compound & case & functional & remark & result \\
\hline
reaction C2* → 2 C* on Mo(110) precovered with 10.7 O per nm² & 1.12 nm² cell & RPBE//rev-vdW-DF2 & the layer has a lower arrangement that the search missed; the layer rearranges into a higher form than its reference, and a lower one may exist & E$_a$,rev (from separately adsorbed products) 2.30 eV; ΔΔE_TS (covered − clean, each vs. gas phase) 1.30 eV \\
MoO$_2$Br$_2$* dissociation into MoO$_2$Br* and Br* on the Si-terminated (112) surface of tetragonal MoSi$_2$ with 12.1 preadsorbed O atoms per nm² & 1.24 nm² cell & optB88-vdW//rev-vdW-DF2 & the same calculation in rev-vdW-DF2 missed its lab check on clean surfaces' barriers; the surface itself rearranges; the layer has a lower arrangement that the search missed; the layer rearranges into a higher form than its reference, and a lower one may exist; may include a further rebuilding of the surface & E$_a$,rev (from separately adsorbed products) 2.02 eV \\
surface reaction C$_2$H$_4$_ads → CH$_2$CH_ads + H_ads on Ir(111) with 3.9 × 10¹⁴ cm⁻² of preadsorbed C & 1.03 nm² cell & RPBE//rev-vdW-DF2 & the layer rearranges into a lower form than its reference; the search may have missed a lower arrangement of the layer & E$_a$,rev (from separately adsorbed products) 0.35 eV \\
the reaction CuCl* → Cu* + Cl* on Al-terminated θ-CuAl2(001) precovered with 2.7 Al per nm² & 1.46 nm² cell & rev-vdW-DF2 & this method missed its lab check on clean surfaces' barriers; the saddle has no imaginary mode on a rigid slab & E$_a$,rev (from separately adsorbed products) 0.40 eV; apparent activation energy relative to the gas-phase reactant -3.80 eV \\
the reaction SiH4* + Cl* → SiH3* + HCl* on Rh(111) precovered with 4.0 Cl per nm² & 1.01 nm² cell & rev-vdW-DF2 & this method missed its lab check on clean surfaces' barriers; an adsorbed state may be short-lived; the saddle has no imaginary mode on a rigid slab; a lower path, on which other bonds change too, may exist; DFT didn't follow the whole path & E$_a$,rev (from separately adsorbed products) 1.00 eV \\
reaction SiH3Cl* → SiH2Cl* + H* on Si-terminated CoSi2(111) precovered with 5.4 SiCl per nm² & 1.12 nm² cell & RPBE//rev-vdW-DF2 & DFT didn't follow the whole path & E$_a$,rev (from separately adsorbed products) 1.13 eV \\
reaction HCOOH* → HCO* + OH* on Ru(10-15) precovered with 0.6 cymene per nm² & 1.69 nm² cell, cymene: p-cymene & optB88-vdW//rev-vdW-DF2 & the same calculation in rev-vdW-DF2 missed its lab check on clean surfaces' barriers; the search may have missed a lower arrangement of the layer & E$_a$,rev (from separately adsorbed products) 1.28 eV \\
bond scission step SiH$_2$Cl$_2$* → SiHCl$_2$* + H* on the Co/Si-terminated (100) facet of CoSi at an initial coverage of 8.5 Cl* per nm² & 1.17 nm² cell & RPBE//rev-vdW-DF2 & the surface itself rearranges; the layer rearranges into a higher form than its reference, and a lower one may exist; the products may have a lower form, or attract; getting through the layer probably has a higher barrier; the top lies below the separated reactants or products & E$_a$,rev (from separately adsorbed products) -0.24 eV \\
the reaction Si2H6* + Br* → SiH3SiH2* + HBr* on Si-terminated C54-TiSi2(111) precovered with 8.8 Br per nm² & 1.36 nm² cell & optB88-vdW//rev-vdW-DF2 & the same calculation in rev-vdW-DF2 missed its lab check on clean surfaces' barriers; the surface itself rearranges; an adsorbed state may be short-lived; the layer rearranges into a higher form than its reference, and a lower one may exist; the layer has a lower arrangement that the search missed; the barrier may be too high, as the path starts above the reactants' lowest state; the layer rearranges into a lower form than its reference; the search may have missed a lower arrangement of the layer; may include a further rebuilding of the surface; the layer is metastable & E$_a$,rev (from separately adsorbed products) 0.77 eV \\
reaction NiCl* → Ni* + Cl* on Al/Ni-terminated NiAl(110) precovered with 6.4 CH per nm² & 0.94 nm² cell & optB88-vdW//rev-vdW-DF2 & the same calculation in rev-vdW-DF2 missed its lab check on clean surfaces' barriers; the layer rearranges into a lower form than its reference; the surface itself rearranges; the layer has a lower arrangement that the search missed; counts from the reactant's rearranged layer & E$_a$,rev (from separately adsorbed products) 0.57 eV \\